Computed values

1. monoclinic zirconia, pair made of a Sr dopant on a Zr site and a missing O atom, charge -2, on the O site with 3 Zr at 2.05 to 2.16 Å, atom: Zr with 6 O at 2.09 to 2.38 Å, 2.0 Å from the defect: r2SCAN ΔSCF (remark: such values missed their lab check, which had only other elements) Zr 3d core-level shift relative to the perfect crystal -1.44 eV, initial-state contribution to the Zr 3d core-level shift relative to the perfect crystal -0.76 eV, final-state term of the Zr 3d CLS (referenced to the defect-free bulk) -0.68 eV
2. alpha-quartz silica, pair made of a Mg dopant on a Si site and a Zr dopant on a Si site, charge -2, atom: Zr with 4 O at 1.84 to 2.00 Å, part of the defect: PBEsol ΔSCF on r2SCAN geometries (remark: such values missed their lab check, which had only other elements) Zr 3d BE shift referenced to the zirconium-on-silicon defect with charge 0 -2.48 eV
3. o-Hf0.5Zr0.5O2(100)/a-SiO2 heterostructure, Zr atom (bonded to 7 O at 2.10 to 2.27 Å; 2.8 Å from the defect's centre; 4.1 Å into the orthorhombic Hf0.5Zr0.5O2 from the interface) at interstitial H (charge +1; 3.9 Å into the orthorhombic Hf0.5Zr0.5O2 from the interface) in a stack: r2SCAN ΔSCF on HSE06 geometries (remark: atoms' shifts narrowly missed their lab check; one small model of the interface; the alloy is an ordered stand-in) Zr 3d BE shift with respect to the mean line of pristine o-Hf0.5Zr0.5O2 0.31 eV
4. a-ZrO2-coated a-Al2O3, Zr atom (bonded to 6 O at 2.02 to 2.27 Å; 4.2 Å from the defect's centre; 4.9 Å into the amorphous ZrO2 from the interface) at interstitial H (charge +1; 2.4 Å into the amorphous ZrO2 from the interface) in a stack: HSE06 ΔSCF (remark: atoms' shifts narrowly missed their lab check; one small model of the interface) zirconium 3d binding energy minus its average over the interior of the amorphous ZrO2 lacking the defect 0.13 eV
5. c-indium oxide, pair made of a Zn dopant on an In site and a Zr dopant on an In site, charge 0, on the In site with 6 O at 2.18 Å and the In site with 6 O at 2.13 to 2.23 Å, atom: Zr with 6 O at 2.04 to 2.21 Å, part of the defect: HSE06 ΔSCF on r2SCAN geometries (remark: such values missed their lab check, which had only other elements) Zr 3d BE shift referenced to the zirconium-on-indium defect with charge +1 -0.48 eV